Calculations on a free-standing ZrO$_2$ slab (parent phase: monoclinic P21/c, orientation: ($\bar{1}$11), cation layers: 3) (surface loading of 4 H$_2$O for every 44 Å² of each face) with one-shot HSE06 on r2SCAN+rVV10 orbitals and geometries (remark: not checked against measurements; some molecules are loosely bound and turn easily; sensitive to the arrangement of H; the k-mesh can miss a band edge) yield an ionisation energy (face with the higher vacuum level) of 6.40 eV and an electron affinity (face with the higher vacuum level) of 0.85 eV.
With r2SCAN, we obtain for an O atom (bonded to 2 In and 2 Ga; 2.33 Å from the defect) at interstitial H (charge +1; as a hydroxyl; nearest metals Ga at 2.5 Å, In at 2.7 Å, In at 2.7 Å, Ga at 2.8 Å and In at 3.1 Å) in amorphous In-Ga oxide (In:Ga = 1:1) (remark: not checked against measurements; a learned potential made the glass; without the cell's charged background, about 0.2 eV higher per unit of positive charge; with the core hole its sign may differ) an initial-state O 1s binding-energy shift (relative to its element's mean in the defect-free film) of 0.01 eV and an initial-state O 1s binding-energy shift (relative to the same atom without the defect) of -0.10 eV.
With LAK on r2SCAN geometries, we obtain for a Zn atom (neighbours O at 1.97, 2.10, 2.12 and 2.14 Å; H at 1.65 Å; nearest metal Zn at 2.67 Å; 1.65 Å from the defect) at an O vacancy holding one H (charge -1; as H on metal; the missing O was bonded to 1 In and 3 Zn; nearest metals In at 1.6 Å, Zn at 2.0 Å, Zn at 2.0 Å, Zn at 2.2 Å and Zn at 3.1 Å) in non-crystalline In–Ga–Zn oxide with [In]:[Ga]:[Zn] = 2:1:3 (remark: such values missed their lab check; a learned potential made the glass; it may ionize in a larger cell; metals trap two of the electrons, and in HSE06 such forms are almost never as stable as charge +1) a quadrupole coupling C_Q of ⁶⁷Zn of -23.9 MHz and a field-gradient asymmetry η of 0.70.
Calculations on the decomposition step of surface-bound cyclic CH$_2$CH$_2$CH$_2$CH$_2$CH to cyclic CH$_2$CH$_2$CH$_2$CHCH plus adsorbed H on Pt(111) with rev-vdW-DF2 (remark: this method missed its lab check) yield an activation barrier from the adsorbed reactant of 0.49 eV.
Calculations on gaseous GaOI (name: iodooxogallium) with G0W0@ωB97X-D3(BJ)//ωB97X-D3(BJ) (remark: not checked against measurements) yield a binding energy of occupied level 8 (counted from the highest, with levels of like energy grouped) of 28.8 eV.
Calculations on a struck P lattice atom in gallium(III) phosphide [F$\bar{4}$3m, no. 216] (PKA coordinated by 4 Ga, 144-atom supercell, 0 K, recoil direction [1 0.08 0.09], 55° from the direction to a bonded neighbor, impact parameter 1.4 Å with the Ga atom 4.3 Å ahead, single trajectory, PKA energy 15.7 eV) with r2SCAN molecular dynamics yield a potential energy over the perfect crystal's (at 435.12 fs) of 10.89 eV and a potential energy over the perfect crystal's (at 654.26 fs) of 10.24 eV.
With rev-vdW-DF2, we obtain for the band of the S-H stretch of SH bonded to Hf (one mode per cell) at the reacting site after the step O-Hf(OMe)3* + H2S → O-Hf(OMe)2(SH)* + MeOH (earlier: Hf(OMe)4 monomer binds at O-H and loses OMe as MeOH) on α-cristobalite SiO$_2$(101) slab bearing 4.9 single silanols (≡Si-OH) per square nanometer of surface (1.6 nm² per periodic cell) (remark: such values missed their lab check in r2SCAN+rVV10; the product may have lower forms) a harmonic wavenumber of 2589 cm-1.
With PBE0-D3(BJ)/SMD//B3LYP-D4, we obtain for the aqueous cleavage of the Si-P bond of SiF3-PH2 (a cluster model of phosphorus-doped silicon) by F⁻ (3 additional explicit H₂O, etchant at 1 mol L⁻¹, associative reaction path) (remark: this method missed its lab check; the change with temperature is unreliable) a log10 of the Eyring rate per bond in s⁻¹ (80 °C, 1 mol/L of etchant) of 4.7.
With HSE06 on r2SCAN geometries, we obtain for an O atom (bonded to 2 Ga and 1 Zn; 3.52 Å from the defect) at interstitial H (charge +1; as a hydroxyl; nearest metals Ga at 2.3 Å, Ga at 2.4 Å, Ga at 2.6 Å, Zn at 2.6 Å and Zn at 3.0 Å) in amorphous Ga-Zn oxide (Ga:Zn = 2:1) (remark: such values missed their lab check; a learned potential made the glass) a quadrupole coupling C_Q of ¹⁷O of 6.20 MHz.
With HSE06, we obtain for a rhodium dopant on an aluminum site (Rh$_{Al}$) in ordered In$_{0.5}$Al$_{0.5}$P [P$\bar{4}$m2, no. 115] (remark: a charge may not be stable) a highest stable charge of 2 e.
With r2SCAN, we obtain for an In atom (with a share of the trapped electrons; neighbours O at 2.10, 2.15, 2.18 and 2.58 Å; nearest metal Zn at 2.65 Å; 4.13 Å from the defect) at interstitial H (charge -1; as a hydroxyl; nearest metals Zn at 2.5 Å, Zn at 2.6 Å, Ga at 2.6 Å, Zn at 2.7 Å and Zn at 3.0 Å) in non-crystalline In–Ga–Zn oxide with [In]:[Ga]:[Zn] = 5:1:6 (remark: such values missed their lab check, which had only other elements; a learned potential made the glass; it may ionize in a larger cell; metals trap two of the electrons, and in HSE06 such forms are almost never as stable as charge +1; includes a lasting rearrangement of the glass) a quadrupole coupling C_Q of ¹¹⁵In of -272 MHz and a field-gradient asymmetry η of 0.65.
Calculations on the reaction MoO2Cl2(g) + 4 CH3OH(g) → Mo(s) + 4 CO(g) + 5 H2(g) + 2 HCl(g) + 2 H2O(g) with rev-vdW-DF2 (remark: this method missed its lab check, putting depositions too far uphill) yield an electronic reaction energy of 6.82 eV, a reaction free energy with each gas at 1 bar (200 °C) of 0.54 eV, a reaction free energy with each gas at 1 bar (300 °C) of -0.47 eV and a reaction free energy with each gas at 1 bar (400 °C) of -1.50 eV.
Calculations on HCOOH* dissociation into COOH* + H* on the Ir(211) surface at an acac coverage of 1.6 nm⁻² (1.82 nm² cell, acac: acetylacetonate) with harmonic transition-state theory on r2SCAN+rVV10//rev-vdW-DF2 (remark: the same calculation in rev-vdW-DF2 missed its lab check on clean surfaces' barriers; the layer rearranges into a lower form than its reference; the layer has a lower arrangement that the search missed; counts from the reactant's rearranged layer; the top may be too high, as its layer is in a higher form than the reactant's; the search may have missed a lower arrangement of the layer) yield a log10 of the forward rate constant in s⁻¹ (200 °C) of 10.7, a log10 of the forward rate constant in s⁻¹ (300 °C) of 11.0 and a log10 of the forward rate constant in s⁻¹ (400 °C) of 11.2.
With harmonic transition-state theory on optB88-vdW//rev-vdW-DF2, we obtain for the reaction CoCp2* → Co(Cp)* + (Cp)* on Co/Si-terminated CoSi(100) precovered with 14.1 Si per nm² (slab cell with a surface area of 1.56 nm²) (remark: the same calculation in rev-vdW-DF2 missed its lab check on clean surfaces' barriers; DFT didn't follow the whole path; may be too fast, as any rise to the separated fragments isn't counted) a log10 of the forward rate constant in s⁻¹ (200 °C) of 0.1, a log10 of the forward rate constant in s⁻¹ (300 °C) of 2.4, a log10 of the forward rate constant in s⁻¹ (400 °C) of 3.9 and a log10 of the reaction probability per collision from the gas (300 °C) of -5.9.
Calculations on interstitial B at the Σ5 (310)[001] symmetric tilt grain boundary in CsCl-type NiAl (coverage of 1 B per 0.52 nm² of grain boundary, strained in tension perpendicular to the boundary at 0 K without Poisson contraction, 112-site bicrystal supercell with a smallest lateral dimension of 5.7 Å and boundaries separated by 13 Å) with r2SCAN (remark: not checked against measurements) yield a change in the ideal tensile strength from the clean boundary's of 10.4 %.
With DD-PBE0 on HSE06 geometries, we obtain for a palladium dopant on an aluminum site (Pd$_{Al}$) in w-aluminum nitride (charge +2, spin 1/2, about Cs symmetry, nucleus: Al with 4 N at 1.86 to 1.95 Å, 3.21 Å from the atom with the most spin, mean of 2 alike) (remark: the isotropic part lacks core polarization) an isotropic ²⁷Al hyperfine coupling a of 7.56 MHz and an axial ²⁷Al hyperfine coupling b (A∥ = a + 2b) of 1.07 MHz.
With r2SCAN, we obtain for interstitial W in monoclinic HfO2 [P21/c] (net spin 1 μB at charge +5 and 0 μB at charge +4) (remark: the spin is unsure; an unsure charge correction; the host also self-traps holes; such barriers missed their lab check, and real ones can be far lower) a classical capture barrier from the configuration-coordinate curves (hole capture at charge +4) of 0.07 eV and a Marcus capture barrier (hole capture at charge +4) of 0.06 eV.
Calculations on an O atom (bonded to 4 In; 3.24 Å from the defect) at an O vacancy (charge 0; the missing O was bonded to 3 In; nearest metals In at 1.6 Å, In at 1.9 Å, In at 2.3 Å, In at 3.3 Å and In at 3.5 Å) in amorphous In-Ga oxide (In:Ga = 2:1) with r2SCAN (remark: such values missed their lab check; a learned potential made the glass) yield a quadrupole coupling C_Q of ¹⁷O of 1.58 MHz and a field-gradient asymmetry η of 0.86.
With PBEsol, we obtain for C diffusion along the coincidence interface of Mo(110) with Ti-terminated TiN(111) (matched at 14:13 surface cells, rotated by 0.8°, TiN strained by 0.2% and -2.7%) (remark: the same calculation in r2SCAN missed its lab check; an idealized interface) a segregation energy from its most stable site in bulk Mo (negative if bound) of -2.19 eV.
Calculations on the ligand substitution [Zr(OH)$_2$(H$_2$O)$_6$]²⁺ + C$_2$H$_4$O$_3$ ⇄ [Zr(C$_2$H$_3$O$_3$)(OH)(H$_2$O)$_5$]²⁺ + 2 H$_2$O in aqueous medium (ligand, in any protonation state: glycolate) with r2SCAN-D4/SMD//B3LYP-D4 with no outer waters (remark: not checked against measurements, and ωB97M-V/SMD's mean absolute error on binding constants is 9.3 log units) yield a log10 of the equilibrium constant at 25 °C of 4.3.
With r2SCAN, we obtain for cleavage through a sheet of interstitial H in the (01-12) plane of Al2O3 [R-3c] (corundum-type structure, 4.1 H per nm² or 1 per primitive cell of the plane, neutral cell, cut between atomic planes 1.35 Å apart, with O outermost on both sides, with H on the relaxed surface after cleaving) (remark: may depend on the slab's thickness; may be a surface state) a depth of the highest filled level below the vacuum level (of the face with H) of 3.91 eV.
Calculations on the etch step (*Ge)2(*SiH)Ge• + SF4(g) → (*Ge)2(*SiH)GeF + SF3(g) (the dangling bond taking F from SF4) on dimerized Si$_{0.5}$Ge$_{0.5}$(100)-(2×1) with all dimer atoms singly capped by hydrogen (A$_{cell}$ = 1.22 nm²) with rev-vdW-DF2//r2SCAN+rVV10 (remark: r2SCAN+rVV10 missed its lab check on barriers; one random arrangement of the alloy; semilocal DFT tends to lower or remove radicals' barriers) yield an activation barrier (from the adsorbed state) of 0.35 eV, a transition-state energy (relative to the separated reactants) of -0.12 eV, a reverse barrier (from the adsorbed products) of 1.17 eV and an overall barrier (largest rise from any state to a later one, desorption included) of 0.50 eV.
With r2SCAN on HSE06 geometries, we obtain for Co on Ti's site in rutile TiO2 [P42/mnm] (charge +2, spin 3/2, about Cs symmetry, nucleus: Ti with 6 O at 1.82 to 2.17 Å, 2.17 Å from the atom with the most spin) (remark: hardly checked against measurements for such a metal; a lower, rearranged state exists; in a test radical the isotropic part was over 25% off the all-electron value) an isotropic ⁴⁷Ti hyperfine coupling a of 2.16 MHz and an axial ⁴⁷Ti hyperfine coupling b (A∥ = a + 2b) of -0.07 MHz.
Calculations on the reaction MoH2Cp2* → MoHCp2* + H* on Mo/Si-terminated tetragonal MoSi2(110) with harmonic transition-state theory on optB88-vdW//rev-vdW-DF2 (remark: the same calculation in rev-vdW-DF2 missed its lab check on barriers) yield a log10 of the forward rate constant in s⁻¹ (200 °C) of 9.7, a log10 of the forward rate constant in s⁻¹ (300 °C) of 10.3, a log10 of the forward rate constant in s⁻¹ (400 °C) of 10.7, a log10 of the backward rate constant in s⁻¹ (300 °C, per site at unit coverages) of 12.5 and a log10 of the reaction probability per collision from the gas (300 °C) of 0.0.
With CCSD(T)//ωB97X-D3(BJ), we obtain for the gas-phase dissociative ionization e⁻ + Mn(allyl)2 → Mn(allyl)⁺ + allyl + 2 e⁻ (remark: not checked against measurements; a large triples correction; a ground state's spin is unsure) a thermochemical threshold energy at 0 K of 8.99 eV.
With HSE06, we obtain for V_Si near the SiO$_2$/4H-SiC(1$\bar{1}$00) interface (3.8 Å inside the 4H-SiC as measured from interface 2, site with 4 bonds to C) (remark: one site in one model; the defect moves or rebonds away from this site) a net spin moment (charge state +1) of 1 μB, a shortest distance across the vacancy, C-C (charge state +1) of 1.56 Å and a largest Hirshfeld spin of one atom, on C (charge state +1) of 0.47 μB.
With HSE06-D3(BJ)//r2SCAN+rVV10, we obtain for the reaction ZrH* + F* + H2(g) → ZrH2* + HF(g) at a top Zr atom (originally bonded to 6 F) on amorphous ZrF4 (1.39 nm² cell) (remark: not checked against measurements; one site of one small amorphous model) a reaction energy of the ligand's uptake of 1.94 eV.
With HISS, we obtain for a germanium dopant on a zinc site (Ge$_{Zn}$) in zinc blende ZnS [F$\bar{4}$3m, no. 216] (net spin moment: 1 μB for charge +1, 0 μB for charge 0) (remark: such values missed their lab check) a vertical emission energy if radiative (electron capture at charge +1) of 1.19 eV, a vertical photoionization energy (electron release from charge 0) of 2.60 eV, a vertical emission energy if radiative (hole capture at charge 0) of 1.32 eV and a vertical photoionization energy (hole release from charge +1) of 2.73 eV.
Calculations on Ca on Ga's site next to P on N's site in wurtzite GaN [P63mc] (net spin 1 μB at charge +2 and 0 μB at charge +1, in a metastable form at charge +2) with HSE06 + one-dimensional multiphonon theory (remark: it has rearranged away from the named sites; one charge is never the lowest (negative U); such values missed their lab check badly, and real capture can be far faster) yield a direct multiphonon capture cross-section at 300 K (hole capture at charge +1) of 1.7e-19 cm², a direct multiphonon capture cross-section at 150 K (hole capture at charge +1) of 1.9e-21 cm², a direct multiphonon capture cross-section at 450 K (hole capture at charge +1) of 1.2e-18 cm², a direct multiphonon capture coefficient at 300 K (hole capture at charge +1) of 1.7e-12 cm³/s and an activation energy of the capture cross-section near 300 K (hole capture at charge +1) of 0.14 eV.
Calculations on the product complex for the gas-phase protonolysis reaction RuCl2(CO)3 + HI → RuClI(CO)3 + HCl (2S+1 = 1) with ωB97M-V//ωB97X-D3(BJ) (remark: not checked against measurements) yield an enthalpy at 298 K relative to the separated reactants of -102.1 kJ/mol.
Calculations on thermal ALD of HfSi on Si-terminated HfSi(210) (axes b < c < a) from Hf(N(CH3)2)4, then Si2Cl6, then H2 (doses: 10 Pa for 2 s then 100 Pa for 10 s then 100 Pa for 10 s, with 5 s purges) with a mean-field microkinetic model on RPBE//rev-vdW-DF2 (worse than guessing on published processes) (remark: this model missed its lab check; growth from the precursor alone may be false; the model has no sink for the precursor's carbon, so any that stays limits growth; saturation is unsure, as dense layers rebuild the surface; no growth of HfSi; that may be false, as this functional puts deposition too far uphill) yield a net Hf growth per cycle (400 °C) of 0.00 atoms/nm² and a net Si growth per cycle (400 °C) of 0.00 atoms/nm².
With HSE06, we obtain for Ta$_3$B$_4$ [Immm, no. 71] (remark: not checked against measurements) a ballistic conductance per area (across the (111) plane) of 0.713 ×10¹⁵ S/m² and a ballistic conductance per area (mean over all planes) of 0.696 ×10¹⁵ S/m².